Ca3Pd2As4 (C2/m), neutral Ca vacancy (site 1 of 2), 36-atom cell / mTASK (remark: doubtful) / DOS within ~0.4 eV of EF 0.345 states/eV per atom
Pt1 Se4 Sn1 (P-3m1, No. 164), I-for-Se substitution (ISe) (site 4 of 4), 1/24 substitution / rVV10 / DOS within ~0.4 eV of EF 0.287 states/eV per atom